hexagonal La2O3 (space group P-3m1), N on O's site next to N on O's site, charge -1, spin 1/2, on the O site with 6 La at a mean 2.73 Å and the O site with 4 La at a mean 2.39 Å, about Cs symmetry, nucleus: La with 6 O at 2.37 to 2.80 Å and 1 N at 2.74 Å, 2.74 Å from the atom with the most spin by PBEsol on HSE06 geometries (remark: this charge is never the stable one; the isotropic part lacks core polarization) → isotropic HFCC for lanthanum-139 -17.3 MHz, ¹³⁹La dipolar hyperfine term A_dip (A∥ = A_iso + 2A_dip) -1.21 MHz